Calculated properties

Task: estimate the hybrid DFT (HSE06) result for CdHgZn4S2Te4 (space group C222, orthorhombic).
Answer: mean separation ⟨d⟩ between mercury and its 4 closest neighbors 2.797 angstrom

Q: What does DFT (r2SCAN) give for Cd3Hg2Se4Te (space group Cm, monoclinic)?
A: The mean separation ⟨d⟩ between mercury and its 4 closest neighbors is 2.718 angstrom.

Task: estimate the hybrid DFT (HSE06) result for the mercury zinc telluride HgZnTe2 (space group Cm, monoclinic).
Answer: mean separation ⟨d⟩ between mercury and its 4 closest neighbors 2.828 angstrom

Q: What does DFT (r2SCAN) give for Cd2Hg2SSeTe2 (space group Cmm2, orthorhombic)?
A: The mean separation ⟨d⟩ between mercury and its 4 closest neighbors is 2.739 angstrom.

Task: estimate the DFT (r2SCAN) result for Hg3MgSSe3 (space group Pm, monoclinic).
Answer: mean separation ⟨d⟩ between mercury and its 4 closest neighbors 2.651 angstrom

Task: estimate the DFT (PBEsol) result for CdHgTe2 (space group Pmn21).
Answer: mean separation ⟨d⟩ between mercury and its 4 closest neighbors 2.830 angstrom

Task: estimate the DFT (r2SCAN) result for Hg4ZnSTe4 (space group Cm, monoclinic).
Answer: mean separation ⟨d⟩ between mercury and its 4 closest neighbors 2.793 angstrom

Task: estimate the DFT (r2SCAN) result for CdHg2ZnTe4 (space group Amm2).
Answer: mean separation ⟨d⟩ between mercury and its 4 closest neighbors 2.840 angstrom